DFT results

According to DFT-HSE06, a manganese interstitial defect (Mn_i) in cubic ordered In0.25Al0.75P [P-43m, #215] (an ordered alloy) has a dNN(Mn–P) at q = +2 of 2.39 Å, a dNN(Mn–P) at q = +1 of 2.43 Å and a dNN(Mn–P) at q = 0 of 2.38 Å.